Al₂GaN₄Sc (Cmmm), uniaxial strain ε = -1.5% along [100] by TM => atomic volume 9 Å³/atom
1T-TaTe₂ (P3̄m1) by vdW-DF2 => DOS near EF (about ±0.2 eV) 0.772 states/eV per atom, average Fermi velocity 3.707 10⁵ m/s
Mg2SiGe2 (Cm) by PBEsol => atomic volume 21 Å³/atom
Ag₂Co₅ (I4/mmm) by PBEsol => atomic volume 12 Å³/atom
ILi₂O₆Y (R3̄), P = 8 GPa by PBEsol => atomic volume 11 Å³/atom
GaInPSb (Pmm2), biaxially strained by +1% in the (100) plane by HSE12 => calculated smallest valence-to-conduction band gap at the same k-point 0.415 eV
ordered Sn₀.₁₂₅Ge₀.₈₇₅ (I4̄2m) by WC => atomic volume 24 Å³/atom
Rb3KCu4O4 (Imm2) by PBEsol => heat of formation -1.0 eV atom⁻¹